Rb2MnI4 in I4/mmm was studied in optB86b-vdW+U, where its net magnetization equals 0.00 μ_B/atom.
Within HSE, CaMn₂NP in Cmcm is found to have a net magnetization of 1.11 μ_B/atom.
Within r²SCAN, Rb2NbMnF6 in Fm-3m (remark: doubtful: a reported test of magnetic order or of stability may not show what is said of it) is found to have a net magnetization of 0.20 μ_B/atom.
Zr₄Cu₃PdAl₄ intermetallic in P2/m was studied in GGA-PBEsol, where its net magnetization equals 0.20 μ_B/atom.
Within r2SCAN-L, CrAl₃ intermetallic in I4/mmm is found to have a net magnetization of 0.00 μ_B/atom.
MoRuNiAl intermetallic in F-43m was studied in r²SCAN, where its net magnetization equals 0.34 μ_B/atom.
Nb₂CoIr₃ intermetallic in R-3m was studied in PBEsol+SOC, where its net magnetization equals 0.08 μ_B/atom.
VMoSe₃Te in P3m1 (with the lattice vectors of TaMoSe₃Te) was studied in HSE06+D3(BJ), where its net magnetization equals 0.17 μ_B/atom.